Calculated properties

Task: estimate the PBEsol on rescaled r²SCAN geometries result for the Ru-O pair (Ru on Ni's site and O off-centre on a vacant Ni site) in NiAl [Pm-3m] (CsCl type structure, 108-site supercell, 4.15 Å apart, on lattice sites 4.05 Å apart, sharing 1 host neighbour, O beside 4 Al and 1 Ni) (remark: not checked against measurements; may include binding to the vacancy beside O).
Answer: E_bind (> 0 attractive, < 0 repulsive) 0.114 eV

Q: What does spin-polarized r²SCAN+rVV10 on geometries relaxed without spin give for an MFM capacitor of tetragonal (P4mm) PbZr0.5Ti0.5O3 (001) with its Co-terminated CoAl(001) top and bottom electrodes shorted (16 cation planes thick, ending in (Zr,Ti)O2 below and PbO above, ordered alloy, CsCl-type CoAl strained to fit the film, abrupt single-domain model, at the top electrode) (remark: the same calculation in r2SCAN+rVV10 missed its lab check; sensitive to spin; a band edge is near the Fermi level in r2SCAN+rVV10, so carriers may spill into the film; includes any change in the interface's bonding)?
A: The change in electron Schottky barrier height on polarization reversal (P away from minus toward the electrode) is 0.54 eV.

Task: estimate the DD-RSH-CAM result for strontium substituting for indium (Sr_In) in ordered In0.25Al0.75P [P-43m] (alloy with ordered site occupancies) (remark: a charge may not be stable; a further charge may be stable; this method missed its lab check).
Answer: most positive stable charge 3 e

Q: What does LAK with a full core hole on r²SCAN geometries give for an O atom (neighbours Ga at 1.84 Å (which has 4 O), Ga at 1.91 Å (4 O), Ga at 2.01 Å (3 O); 2.95 Å from the defect) at an O vacancy (charge 0; the missing O was bonded to 3 Ga; nearest metals Ga at 1.4 Å, Ga at 1.5 Å, Ga at 2.3 Å, Ga at 3.3 Å and Ga at 3.3 Å) in glassy Ga2O3 (broadened by 1 eV, energy scale aligned to the experimental peak of ZnO) (remark: such values missed their lab check; a learned potential made the glass)?
A: The oxygen K-edge XAS onset (0.25 Mb cross-section threshold) is 532.37 eV, the O K-edge absorption centroid position in the 528–548 eV window is 538.37 eV, the 1st peak energy in O K-XANES (of 3 peaks) is 535.6 eV, the O K-edge absorption peak energy (2nd of 3 peaks) is 538.6 eV and the energy position of peak 3 of 3 in the O K-edge absorption spectrum is 540.5 eV.